Computed values

## intermediate of the gas-phase ligand exchange Al(CH3CH(CH3)O)(CH3)2 + BH3 → AlH(CH3)2 + BH2OCH(CH3)2, singlet, with both the old and the new bonds
PBE0-D3(BJ)//ωB97X-D3(BJ) results
remark: not checked against measurements
enthalpy relative to the separated reactants at 298 K: -165.2 kJ mol⁻¹

## intermediate of the gas-phase abstraction NiCl2 + SiH3 → NiCl + SiH3Cl, doublet, with both the old and the new bonds
ωB97M-V//ωB97X-D3(BJ) results
remark: not checked against measurements
enthalpy relative to the separated reactants at 298 K: -202.2 kJ mol⁻¹

## the product complex of the gas-phase protolysis Ir(EtCp)(chd) + N2H4 → Ir(NH2NH)(chd) + EtCpH, singlet; EtCpH: 1-ethylcyclopentadiene, chd: 1,3-cyclohexadiene
ωB97M-V//ωB97X-D3(BJ) results
remark: not checked against measurements
enthalpy relative to the separated reactants at 298 K: 89.9 kJ mol⁻¹

## the reactant complex of the gas-phase oxidative addition Rh(EtCp)(CO) + NH3 → RhH(EtCp)(NH2)(CO), singlet
r2SCAN-D4//ωB97X-D3(BJ) results
remark: not checked against measurements
enthalpy relative to the separated reactants at 298 K: -128.0 kJ mol⁻¹

## product complex of the gas-phase ligand exchange AlCl3 + Al(N(CH3)2)3 → Al(N(CH3)2)Cl2 + Al(N(CH3)2)2Cl, singlet
PBE0-D3(BJ)//ωB97X-D3(BJ) results
remark: not checked against measurements
enthalpy relative to the separated reactants at 298 K: -298.2 kJ mol⁻¹

## pre-reactive complex for the oxidative addition reaction NiCl<sub>2</sub> + NH<sub>3</sub> → NiH(NH<sub>2</sub>)Cl<sub>2</sub> in the gas phase, triplet
r2SCAN-D4//ωB97X-D3(BJ) results
remark: not checked against measurements
enthalpy relative to the separated reactants at 298 K: -120.8 kJ mol⁻¹

## reactant complex of the gas-phase reaction HfCpCl3 + Si(NH2)4 → Hf(NH2)Cl3 + Si(NH2)3(cyclo[CHCHCHCHCH]), singlet; second reactant: a molecular model of an amino group; surface modeled: silicon nitride
PW6B95-D3(BJ)//ωB97X-D3(BJ) results
remark: not checked against measurements
enthalpy relative to the separated reactants at 298 K: -79.5 kJ mol⁻¹

## the reactant complex of the gas-phase abstraction SiH4 + O → SiH3 + OH, triplet
PBE0-D3(BJ)//ωB97X-D3(BJ) results
remark: not checked against measurements
enthalpy relative to the separated reactants at 298 K: -2.1 kJ mol⁻¹

## reactant complex of the gas-phase abstraction Ir(MeCp)(chd) + NH2 → Ir(cyclo[CH2CHCHCHCHCH])(MeCp) + NH3, doublet; chd: 1,3-cyclohexadiene
r2SCAN-D4//ωB97X-D3(BJ) results
remark: not checked against measurements
enthalpy relative to the separated reactants at 298 K: -92.8 kJ mol⁻¹

## reactant complex (RC) for the ligand-exchange reaction RuF5 + Si2H6 → RuHF4 + SiH3SiH2F in the gas phase, quartet spin state
PBE0-D3(BJ)//ωB97X-D3(BJ) results
remark: not checked against measurements
enthalpy relative to the separated reactants at 298 K: -80.6 kJ mol⁻¹

## reactant complex of the gas-phase oxygen transfer MoCp2 + N2O → MoOCp2 + N2, triplet
PBE0-D3(BJ)//ωB97X-D3(BJ) results
remark: not checked against measurements
enthalpy relative to the separated reactants at 298 K: -11.2 kJ mol⁻¹

## reactant complex of the gas-phase reaction Hf(CH3O)3Cp + cyclo[OSiH2OSiH2OSiH2] → Hf(OSiH2OSiH2OSiH2(cyclo[CHCHCHCHCH]))(CH3O)3, singlet; second reactant: a molecular model of a siloxane ring of three Si; surface modeled: silica
PBE0-D3(BJ)//ωB97X-D3(BJ) results
remark: not checked against measurements
enthalpy relative to the separated reactants at 298 K: -56.4 kJ mol⁻¹

## the reactant complex of the gas-phase reaction Hf(CH3)2Cp2 + Si(O)(OSiH3)3 → Hf(CH2)(CH3)Cp2 + Si(OH)(OSiH3)3, doublet; second reactant: a molecular model of a non-bridging oxygen, which is an Si-O radical; surface modeled: silica
r2SCAN-D4//ωB97X-D3(BJ) results
remark: not checked against measurements
enthalpy relative to the separated reactants at 298 K: -57.1 kJ mol⁻¹

## product complex for the gas-phase abstraction reaction HfF<sub>4</sub> + H → HfF<sub>3</sub> + HF, doublet
PW6B95-D3(BJ)//ωB97X-D3(BJ) results
remark: not checked against measurements; strong spin-orbit coupling is left out
enthalpy relative to the separated reactants at 298 K: 64.2 kJ mol⁻¹

## the product complex of the gas-phase protolysis Ir(C2H4)2Cp + N2H4 → Ir(NH2NH)(C2H4)2 + CpH, singlet
PW6B95-D3(BJ)//ωB97X-D3(BJ) results
remark: not checked against measurements
enthalpy relative to the separated reactants at 298 K: 67.3 kJ mol⁻¹

## the reactant complex of the gas-phase abstraction Ru(EtCp)(dmpd) + CH3 → Ru(cyclo[C(CH2CH2)CHCHCHCH])(dmpd) + CH4, doublet; dmpd: 2,4-dimethylpentadienyl
ωB97M-V//ωB97X-D3(BJ) results
remark: not checked against measurements
enthalpy relative to the separated reactants at 298 K: -31.7 kJ mol⁻¹

## the product complex of the gas-phase ligand exchange MoO2I2 + Si2H6 → MoH(O)2I + SiH3SiH2I, singlet
ωB97M-V//ωB97X-D3(BJ) results
remark: not checked against measurements
enthalpy relative to the separated reactants at 298 K: 34.9 kJ mol⁻¹

## the reactant complex of the gas-phase abstraction Zn(C2H5)2 + Cl → Zn(C2H4)(C2H5) + HCl, doublet
PBE0-D3(BJ)//ωB97X-D3(BJ) results
remark: not checked against measurements
enthalpy relative to the separated reactants at 298 K: -214.6 kJ mol⁻¹

## reactant-side complex (gas-phase insertion, ScBr<sub>3</sub> + SiCl<sub>2</sub> → Sc(SiBrCl<sub>2</sub>)Br<sub>2</sub>), singlet
PW6B95-D3(BJ)//ωB97X-D3(BJ) results
remark: not checked against measurements
enthalpy relative to the separated reactants at 298 K: -126.9 kJ mol⁻¹

## intermediate of the gas-phase ligand exchange Co(tmeda)Cl2 + AlH3 → CoH(tmeda)Cl + AlH2Cl, quartet, with both the old and the new bonds; tmeda: tetramethylethylenediamine
ωB97M-V//ωB97X-D3(BJ) results
remark: not checked against measurements
enthalpy relative to the separated reactants at 298 K: -119.5 kJ mol⁻¹

## reactant complex (RC) for HF + Si(NH<sub>2</sub>)<sub>4</sub> → NH<sub>3</sub> + SiF(NH<sub>2</sub>)<sub>3</sub> in the gas phase, singlet; second reactant: a molecular model of an amino group; surface modeled: silicon nitride
r2SCAN-D4//ωB97X-D3(BJ) results
remark: not checked against measurements
enthalpy relative to the separated reactants at 298 K: -56.4 kJ mol⁻¹

## reactant complex (RC) for the ligand-exchange reaction Pt(CH3)2(CO)2 + AlCl3 → Pt(CH3)Cl(CO)2 + Al(CH3)Cl2 in the gas phase, spin multiplicity 1
PBE0-D3(BJ)//ωB97X-D3(BJ) results
remark: not checked against measurements
enthalpy relative to the separated reactants at 298 K: -71.3 kJ mol⁻¹

## reactant complex of the gas-phase oxidative addition Ru(PhEt) + HI → RuH(PhEt)I, triplet; PhEt: ethylbenzene
ωB97M-V//ωB97X-D3(BJ) (ωB97X-V for some structures) results
remark: not checked against measurements
enthalpy relative to the separated reactants at 298 K: -71.9 kJ mol⁻¹

## intermediate of the gas-phase ligand exchange Rh(Me-amd)(CO)2 + AlH3 → RhH(CO)2 + AlH2(Me-amd), singlet, with both the old and the new bonds; Me-amd: N,N'-dimethylacetamidinate
ωB97M-V//ωB97X-D3(BJ) results
remark: not checked against measurements
enthalpy relative to the separated reactants at 298 K: -209.7 kJ mol⁻¹

## pre-reactive complex for the oxidative addition reaction Ru(CH<sub>2</sub>CHCHCH<sub>2</sub>)(CO)<sub>2</sub> + HI → RuH(CH<sub>2</sub>CHCHCH<sub>2</sub>)I(CO)<sub>2</sub> in the gas phase, singlet
PBE0-D3(BJ)//ωB97X-D3(BJ) results
remark: not checked against measurements
enthalpy relative to the separated reactants at 298 K: -67.1 kJ mol⁻¹

## product complex of the gas-phase reaction SiCl3(CH2CH2CH3) + Si(OH)(NH2)3 → Si(NH2)3(OSiCl2(CH2CH2CH3)) + HCl, singlet; second reactant: a molecular model of a silanol on nitride; surface modeled: silicon nitride
PBE0-D3(BJ)//ωB97X-D3(BJ) results
remark: not checked against measurements
enthalpy relative to the separated reactants at 298 K: -84.9 kJ mol⁻¹

## reactant-side complex along the gas-phase abstraction path from InCl<sub>3</sub> + CH<sub>3</sub> to InCl<sub>2</sub> + CH<sub>3</sub>Cl, doublet
PW6B95-D3(BJ)//ωB97X-D3(BJ) results
remark: not checked against measurements
enthalpy relative to the separated reactants at 298 K: -41.8 kJ mol⁻¹

## the reactant complex of the gas-phase reaction Hf(CH3O)(MeCp)2(CH3) + SiH3NHSiH3 → Hf(N(SiH3)2)(CH3O)(MeCp)(CH3) + MeCpH, singlet; second reactant: a molecular model of an imide bridge; surface modeled: silicon nitride; MeCpH: 1-methylcyclopentadiene
PBE0-D3(BJ)//ωB97X-D3(BJ) results
remark: not checked against measurements
enthalpy relative to the separated reactants at 298 K: -33.5 kJ mol⁻¹

## product complex for the gas-phase ligand-exchange reaction NbF<sub>5</sub> + Si<sub>2</sub>H<sub>6</sub> → NbHF<sub>4</sub> + SiH<sub>3</sub>SiH<sub>2</sub>F, singlet
r2SCAN-D4//ωB97X-D3(BJ) results
remark: not checked against measurements
enthalpy relative to the separated reactants at 298 K: 26.9 kJ mol⁻¹

## reactant complex of the gas-phase abstraction WH2Cp2 + CH3 → WHCp2 + CH4, doublet
r2SCAN-D4//ωB97X-D3(BJ) results
remark: not checked against measurements; strong spin-orbit coupling is left out
enthalpy relative to the separated reactants at 298 K: -4.4 kJ mol⁻¹

## reactant complex of the gas-phase reaction Mo(MeCp)(CO)(NO) + cyclo[NHSiH2NHSiH2] → MoH(cyclo[NSiH2NHSiH2])(MeCp)(CO)(NO), singlet; second reactant: a molecular model of a silazane ring of two Si; surface modeled: silicon nitride
r2SCAN-D4//ωB97X-D3(BJ) results
remark: not checked against measurements; a structure keeps a stray imaginary mode
enthalpy relative to the separated reactants at 298 K: -174.2 kJ mol⁻¹

## reactant complex of the gas-phase reaction HN(CH3)2 + Si(OCH3)(OSiH3)3 → CH3OH + Si(OSiH3)3(N(CH3)2), singlet; second reactant: a molecular model of a methoxy group; surface modeled: silica
r2SCAN-D4//ωB97X-D3(BJ) results
remark: not checked against measurements
enthalpy relative to the separated reactants at 298 K: -25.9 kJ mol⁻¹